{"formula": "BiNSr3", "sg": "Pm-3m, No. 221", "case": "T/K = 300", "xc": "r2SCAN+rVV10", "lattice thermal conductivity [W/(m K)]": 3.1, "isotopically pure lattice thermal conductivity [W/(m K)]": 3.1, "lattice thermal conductivity in 100 nm grains [W/(m K)]": 2.6, "lattice thermal diffusivity [mm²/s]": 2.2, "isochoric heat capacity [MJ/(m³ K)]": 1.39, "heat capacity weighted anharmonic linewidth percent of frequency": 3.0}
{"formula": "sodium orthoniobate (Na3NbO4)", "sg": "C2/m, No. 12", "case": "T/K = 300", "xc": "r2SCAN", "lattice thermal conductivity [W/(m K)]": 2.0, "isotopically pure lattice thermal conductivity [W/(m K)]": 2.0, "lattice thermal conductivity in 100 nm grains [W/(m K)]": 1.7, "lattice thermal diffusivity [mm²/s]": 0.72, "isochoric heat capacity [MJ/(m³ K)]": 2.75, "heat capacity weighted anharmonic linewidth percent of frequency": 3.5}
{"formula": "La4O4SeS2", "sg": "Amm2", "case": "at 600 K", "xc": "r2SCAN", "lattice thermal conductivity (a) [W/(m K)]": 3.6, "lattice thermal conductivity (b) [W/(m K)]": 3.9, "lattice thermal conductivity (c) [W/(m K)]": 1.9}
{"formula": "GaO12Ru2Sr6", "sg": "C2/m, No. 12", "case": "T/K = 600", "xc": "r2SCAN", "remark": "metallic, and in good metals electrons carry most of the heat; the lattice part leaves out scattering by electrons, so may be too high", "lattice thermal conductivity (a) [W/(m K)]": 1.9, "lattice thermal conductivity (b) [W/(m K)]": 2.0, "lattice thermal conductivity (c) [W/(m K)]": 1.9}
{"formula": "CoMnO7P2", "sg": "P1, No. 1", "case": "T/K = 300", "xc": "r2SCAN+U", "lattice thermal conductivity (a) [W/(m K)]": 2.0, "lattice thermal conductivity (b) [W/(m K)]": 1.8, "lattice thermal conductivity (c) [W/(m K)]": 1.8}
{"formula": "La2O4Pt", "sg": "Cmce, No. 64", "case": "T/K = 300", "xc": "r2SCAN", "lattice thermal conductivity [W/(m K)]": 8.0, "isotopically pure lattice thermal conductivity [W/(m K)]": 8.0, "lattice thermal conductivity in 100 nm grains [W/(m K)]": 5.7, "lattice thermal diffusivity [mm²/s]": 3.5, "isochoric heat capacity [MJ/(m³ K)]": 2.28, "heat capacity weighted anharmonic linewidth percent of frequency": 3.1}
{"formula": "Hf2O(PO4)2", "sg": "Cmce", "case": "at 300 K", "xc": "r2SCAN", "lattice thermal conductivity (a) [W/(m K)]": 7.5, "lattice thermal conductivity (b) [W/(m K)]": 5.1, "lattice thermal conductivity (c) [W/(m K)]": 4.9}
{"formula": "CuNi2IrO6", "sg": "R3", "case": "at 300 K", "xc": "r2SCAN+U", "remark": "metallic, and in good metals electrons carry most of the heat; the lattice part leaves out scattering by electrons, so may be too high", "lattice thermal conductivity [W/(m K)]": 9.2, "isotopically pure lattice thermal conductivity [W/(m K)]": 9.3, "lattice thermal conductivity in 100 nm grains [W/(m K)]": 5.6, "lattice thermal diffusivity [mm²/s]": 2.9, "isochoric heat capacity [MJ/(m³ K)]": 3.21, "heat capacity weighted anharmonic linewidth percent of frequency": 1.6}
{"formula": "CaCl2-type CaBr2", "sg": "Pnnm", "case": "at 300 K", "xc": "r2SCAN+rVV10", "lattice thermal conductivity [W/(m K)]": 1.6, "isotopically pure lattice thermal conductivity [W/(m K)]": 1.6, "lattice thermal conductivity in 100 nm grains [W/(m K)]": 1.3, "lattice thermal diffusivity [mm²/s]": 1.2, "isochoric heat capacity [MJ/(m³ K)]": 1.25, "heat capacity weighted anharmonic linewidth percent of frequency": 3.1}
{"formula": "In2Se5", "sg": "Cc, No. 9", "case": "T/K = 300", "xc": "r2SCAN+rVV10", "lattice thermal conductivity (a) [W/(m K)]": 2.0, "lattice thermal conductivity (b) [W/(m K)]": 0.67, "lattice thermal conductivity (c) [W/(m K)]": 0.45}
{"formula": "CoSbAsO6", "sg": "P-31c", "case": "at 600 K", "xc": "r2SCAN+U", "lattice thermal conductivity (a) [W/(m K)]": 6.2, "lattice thermal conductivity (b) [W/(m K)]": 6.2, "lattice thermal conductivity (c) [W/(m K)]": 4.0}
{"formula": "N2S3Sm4", "sg": "C2/m, No. 12", "case": "T/K = 300", "xc": "r2SCAN", "lattice thermal conductivity [W/(m K)]": 7.1, "isotopically pure lattice thermal conductivity [W/(m K)]": 7.3, "lattice thermal conductivity in 100 nm grains [W/(m K)]": 4.3, "lattice thermal diffusivity [mm²/s]": 4.4, "isochoric heat capacity [MJ/(m³ K)]": 1.60, "heat capacity weighted anharmonic linewidth percent of frequency": 1.0}